## orthorhombic MnLi2KO3 in #63
PBE+U results
E_f: -1.9 eV/atom

## monoclinic Ni2CoWSi8 in #10
SevenNet-l3i5 (machine-learned potential) results
E_f: -0.3 eV/atom

## trigonal Cd6SeSTe4 in #143
DFT-LDA results
E_f: -0.4 eV/atom

## orthorhombic CoPtGe2 in #26
WC results
remark: doubtful: it includes the strain energy of another functional's geometry
E_f: -0.4 eV/atom